We ran PET-MAD-S 1.6 (machine-learned potential) on ZrNbN₂ in P-6 and found that its elastic modulus C44 is 158.5 GPa, its Poisson's ratio from the Hill-averaged bulk and shear moduli is 0.247, its longitudinal sound velocity vl (polycrystalline) is 7.896 km s⁻¹, its transverse acoustic velocity vT in polycrystalline form is 4.575 km s⁻¹ and its ΘD (elastic) is 655.4 K.
We ran PET-OMAD-S+D3(BJ) (machine-learned potential) on Mg4SnSiO8 in P3m1 and found that its elastic modulus C44 is 48.85 GPa, its Poisson's ratio from the Hill-averaged bulk and shear moduli is 0.303, its longitudinal sound velocity vl (polycrystalline) is 6.795 km s⁻¹, its transverse acoustic velocity vT in polycrystalline form is 3.614 km s⁻¹ and its ΘD (elastic) is 540.3 K.